Simulation summary

With WC, we obtain for MnFe (space group Pm-3m) (+3% uniaxial strain along [111]) a DOS within ~0.2 eV of E<sub>F</sub> of 1.154 states/eV per atom, a Fermi velocity averaged over the Fermi surface of 3.024 10⁵ m/s, an electron spin polarization in an energy window around E<sub>F</sub> of 52.59 % and a maximum local spin moment of 1.647 Bohr magnetons.